Task: estimate the ωB97X-D3(BJ) result for the activated complex through which RuH(O)F3 and SiH4 exchange ligands in the gas phase to form RuH2(O)F2 and SiH3F (on the singlet surface).
Answer: absolute value of the imaginary frequency 260 cm^-1, additional inter-reactant Ru–Si bond distance 2.97 Å, Mayer bond order (MBO) of the additional Ru–Si bond linking the reactants 0.21 and Hirshfeld charge of the first reactant fragment -0.11 e

Task: estimate the ωB97X-D3(BJ) result for the TS of the protolysis WBr5(g) + (CH3)3CNH2(g) → W((CH3)3CNH)Br4(g) + HBr(g) (S = 1/2 pathway).
Answer: absolute value of the imaginary frequency 549 cm^-1, Hirshfeld charge of the first reactant fragment -0.10 e and net unpaired spin population on the atoms from the first reactant 1.00

Q: What does ωB97X-D3(BJ) give for the TS for gas-phase activation of N2H4 by RhH(CO)3 via oxidative addition to form RhH(NH2)2(CO)3 (on the singlet surface) (remark: spin-contaminated)?
A: The absolute value of the imaginary frequency is 672 cm^-1, the Hirshfeld charge of the first reactant fragment is -0.01 e and the absolute net spin population of the first-reactant fragment is 0.29.

Task: estimate the ωB97X-D3(BJ) result for the gas-phase protonolysis TS for NiCl2 + PH3 → Ni(PH2)Cl + HCl (S = 1 pathway).
Answer: absolute value of the imaginary frequency 617 cm^-1, Hirshfeld charge of the first reactant fragment -0.06 e and net unpaired spin population on the atoms from the first reactant 1.84

Q: What does ωB97X-D3(BJ) give for the saddle point between MoO2Br2 + Si(NH2)(OSiH3)3 and MoO(OSi(OSiH3)3)(NH2)Br2, gas phase (singlet path; second reactant: a molecular model of an amino group on oxide; surface modeled: silicon oxynitride) (remark: another of the model's groups binds in the highest saddle, which may lie too low)?
A: The absolute value of the imaginary frequency is 44 cm^-1, the additional inter-reactant Mo–O bond distance is 2.52 Å, the Mayer bond order (MBO) of the additional Mo–O bond linking the reactants is 0.18 and the Hirshfeld charge of the first reactant fragment is 0.01 e.

Task: estimate the ωB97X-D3(BJ) result for the transition state of the gas-phase abstraction CuI + SiCl3 → Cu + SiCl3I (doublet path).
Answer: absolute value of the imaginary frequency 89 cm^-1, additional inter-reactant Cu–Si bond distance 2.53 Å, Mayer bond order (MBO) of the additional Cu–Si bond linking the reactants 0.37, Hirshfeld charge of the first reactant fragment 0.07 e and net unpaired spin population on the atoms from the first reactant 0.80

Task: estimate the ωB97X-D3(BJ) result for the transition state of the gas-phase protolysis WH(NH2)Cp2 + NH3 → W(NH2)2Cp2 + H2 (on the singlet surface).
Answer: absolute value of the imaginary frequency 1251 cm^-1, additional inter-reactant W–H bond distance 1.91 Å, Mayer bond order (MBO) of the additional W–H bond linking the reactants 0.24 and Hirshfeld charge of the first reactant fragment -0.03 e

Task: estimate the ωB97X-D3(BJ) result for the gas-phase protonolysis TS for GaF3 + CH3SH → Ga(CH3S)F2 + HF (on the singlet surface).
Answer: absolute value of the imaginary frequency 813 cm^-1 and Hirshfeld charge of the first reactant fragment -0.20 e

Task: estimate the ωB97X-D3(BJ) result for the transition state of the gas-phase oxidative addition Cu(acac) + N2H4 → Cu(acac)(NH2)2 (singlet path; acac: acetylacetonate) (remark: spin-contaminated).
Answer: absolute value of the imaginary frequency 747 cm^-1, Hirshfeld charge of the first reactant fragment 0.01 e and absolute net spin population of the first-reactant fragment 0.31

Task: estimate the ωB97X-D3(BJ) result for the transition state of the gas-phase oxidative addition Rh(EtCp) + CH3CH2I → Rh(C2H5)(EtCp)I (S = 1 pathway).
Answer: absolute value of the imaginary frequency 227 cm^-1, additional inter-reactant Rh–H bond distance 1.95 Å, Mayer bond order (MBO) of the additional Rh–H bond linking the reactants 0.14, Hirshfeld charge of the first reactant fragment -0.07 e and net unpaired spin population on the atoms from the first reactant 1.67

Task: estimate the ωB97X-D3(BJ) result for the transition state of the gas-phase abstraction Ni(dmap)2 + CH3 → Ni(CH3N(CH3)CHCH(CH3)O)(dmap) + CH4 (doublet path; dmap: 1-dimethylamino-2-propoxide).
Answer: absolute value of the imaginary frequency 1764 cm^-1, Hirshfeld charge of the first reactant fragment 0.04 e and net unpaired spin population on the atoms from the first reactant 0.50

Task: estimate the ωB97X-D3(BJ) result for the transition state of the gas-phase protolysis MoCp2Cl2 + N2H4 → Mo(NH2NH)CpCl2 + CpH (2-step triplet route, step 2).
Answer: absolute value of the imaginary frequency 1362 cm^-1, Hirshfeld charge of the first reactant fragment -0.31 e and net unpaired spin population on the atoms from the first reactant 1.95

Q: What does B3LYP-D4/C-PCM give for TS3 (TiF3-OTi(OH)3 + HCl, Ti–O cleavage path, TiO2 cluster model, aq.) (3 further explicit waters, etchant at 1 mol/L, its parts already together, a path on which the metal first binds the new group; at this point: Ti-O breaks)?
A: The absolute value of the imaginary frequency is 51 cm^-1.

Task: estimate the ωB97X-D3(BJ) result for the transition state of the gas-phase protolysis GeCl4 + H2O2 → GeCl3OOH + HCl (singlet path).
Answer: absolute value of the imaginary frequency 586 cm^-1 and Hirshfeld charge of the first reactant fragment -0.12 e

Q: What does ωB97X-D3(BJ) give for the transition state of the gas-phase abstraction Rh(EtCp)(cod) + OH → Rh(cyclo[C(CHCH3)CHCHCHCH])(cod) + H2O (doublet path; cod: 1,5-cyclooctadiene)?
A: The absolute value of the imaginary frequency is 1610 cm^-1, the additional inter-reactant Rh–O bond distance is 2.47 Å, the Mayer bond order (MBO) of the additional Rh–O bond linking the reactants is 0.32, the Hirshfeld charge of the first reactant fragment is 0.23 e and the net unpaired spin population on the atoms from the first reactant is 0.81.

Q: What does ωB97X-D3(BJ) give for the gas-phase protonolysis TS for Ti(OH)Br3 + H2O → Ti(OH)2Br2 + HBr (on the singlet surface)?
A: The absolute value of the imaginary frequency is 802 cm^-1 and the Hirshfeld charge of the first reactant fragment is -0.06 e.